{"formula": "amorphous In-Ga-Zn oxide (In:Ga:Zn = 3:1:1)", "case": "O atom (bonded to 2 In, 1 Ga and 1 Zn; 3.79 Å from the defect) at interstitial H (charge +1; as a hydroxyl; nearest metals In at 2.5 Å, Ga at 2.6 Å, In at 2.7 Å, In at 2.7 Å and In at 2.7 Å)", "xc": "LAK on r2SCAN geometries", "remark": "such values missed their lab check; a learned potential made the glass", "oxygen-17 quadrupolar coupling C_Q [MHz]": -3.93}
{"formula": "amorphous Ga-Zn-O with Ga:Zn = 2:1", "case": "O atom (bonded to 2 Ga and 1 Zn; 3.63 Å from the defect) at interstitial H (charge -1; as H on metal; nearest metals Ga at 1.7 Å, Zn at 1.8 Å, Ga at 2.2 Å, Zn at 3.0 Å and Ga at 3.1 Å)", "xc": "LAK on r2SCAN geometries", "remark": "such values missed their lab check; a learned potential made the glass; usually not the lowest form at this charge; the sign means little, as η is near 1", "oxygen-17 quadrupolar coupling C_Q [MHz]": -4.24}
{"formula": "amorphous phase of InGaZnO₄ (3 K/ps quench)", "case": "O atom (bonded to 1 In and 2 Ga; 2.89 Å from the defect) at an O vacancy holding one H (charge -1; as H on metal; the missing O was bonded to 1 In, 1 Ga and 1 Zn; nearest metals Zn at 1.7 Å, In at 2.0 Å, Ga at 2.6 Å, Ga at 3.4 Å and Ga at 3.6 Å)", "xc": "LAK on r2SCAN geometries", "remark": "such values missed their lab check; a learned potential made the glass; metals trap two of the electrons, and in HSE06 such forms are almost never as stable as charge +1", "oxygen-17 quadrupolar coupling C_Q [MHz]": 5.60}
{"formula": "amorphous oxide with a metal composition of In:Ga:Zn = 3:1:2", "case": "O atom (of a hydroxyl; neighbours Zn at 1.88 Å (which has 4 O), Zn at 1.97 Å (5 O); H at 0.972 Å; 0.97 Å from the defect) at interstitial H (charge +1; as a hydroxyl; nearest metals Zn at 2.3 Å, Zn at 2.5 Å, Zn at 2.8 Å, Ga at 3.1 Å and Zn at 3.1 Å)", "xc": "LAK on r2SCAN geometries", "remark": "such values missed their lab check; a learned potential made the glass; the sign means little, as η is near 1", "oxygen-17 quadrupolar coupling C_Q [MHz]": -6.50, "η (EFG)": 0.99}
{"formula": "amorphous oxide with a metal composition of In:Ga:Zn = 1:2:1", "case": "O atom (bonded to 2 Ga and 1 Zn at 1.84 to 1.94 Å), non-defective cell, melt-quench realization 5", "xc": "r2SCAN meta-GGA", "remark": "such values missed their lab check; a learned potential made the glass", "oxygen-17 quadrupolar coupling C_Q [MHz]": 6.08, "η (EFG)": 0.21}
{"formula": "amorphous In-Ga-O with In:Ga = 2:1", "case": "O atom (bonded to 2 In and 1 Ga; to 2 In and 2 Ga without the defect; 3.29 Å from the defect) at interstitial H (charge -1; as a hydroxyl; nearest metals Ga at 2.4 Å, In at 2.7 Å, In at 2.8 Å, Ga at 2.8 Å and In at 3.0 Å)", "xc": "r2SCAN meta-GGA", "remark": "such values missed their lab check; a learned potential made the glass; it may ionize in a larger cell; metals trap two of the electrons, and in HSE06 such forms are almost never as stable as charge +1", "oxygen-17 quadrupolar coupling C_Q [MHz]": 6.25, "η (EFG)": 0.31}
{"formula": "amorphous In-Ga-Zn oxide (In:Ga:Zn = 2:3:1)", "case": "O atom (bonded to 3 In and 1 Ga at 1.90 to 2.34 Å), defect-free, quenched sample 3", "xc": "HSE06 on r2SCAN geometries", "remark": "such values missed their lab check; a learned potential made the glass", "oxygen-17 quadrupolar coupling C_Q [MHz]": 2.64}
{"formula": "amorphous In-Ga-Zn oxide (In:Ga:Zn = 1:1:2)", "case": "O atom (bonded to 1 In and 3 Zn; 3.26 Å from the defect) at an O vacancy with one H 3.1 Å away (charge -1; as H on metal; the missing O was bonded to 1 In, 1 Ga and 2 Zn; the metals nearest to the vacant site are In at 1.7 Å, In at 2.1 Å, Zn at 2.2 Å, Ga at 2.7 Å and Zn at 3.2 Å)", "xc": "HSE06 on r2SCAN geometries", "remark": "such values missed their lab check; a learned potential made the glass; metals trap two of the electrons, and in HSE06 such forms are almost never as stable as charge +1; includes a lasting rearrangement of the glass", "oxygen-17 quadrupolar coupling C_Q [MHz]": -0.91}